Calculated properties

## WSi in P4/nmm
HSE results
density of states within about 0.2 eV of the Fermi energy: 0.192 states/eV per atom
average Fermi velocity: 5.799 10⁵ m/s

## ordered In0.2Ga0.8As0.4Sb0.6 in R3m
r2SCAN+SOC results
density of states within about 0.2 eV of the Fermi energy: 0.016 states/eV per atom